Simulation summary

| Compound | System | Method | Remark | log₁₀[r(1 Torr, 25 °C)/s⁻¹] for reaction from the gas phase (r per free site) | log₁₀[r(1 Torr, 250 °C)/s⁻¹] for reaction from the gas phase (r per free site) | log₁₀[r(1 Torr, 600 °C)/s⁻¹] for reaction from the gas phase (r per free site) | Common logarithm of the rate coefficient in s⁻¹ for crossing the barrier from the adsorbed state at 25 °C |
|---|---|---|---|---|---|---|---|
| (101) α-cristobalite SiO2 bearing 4.9 NH2 groups per nm² | etch step (*O)SiF3 + Cl2(g) → *OCl + SiClF3(g) (Cl2 breaking the last Si-O back bond; once the site has reacted with 2 HF), 1.63 nm² slab model | transition-state theory on RPBE//r2SCAN+rVV10 | r2SCAN+rVV10 missed its lab check on barriers; a lower path may exist; the surface is metastable, as it has a lower form | -49.2 | -27.3 | -15.5 | -40.4 |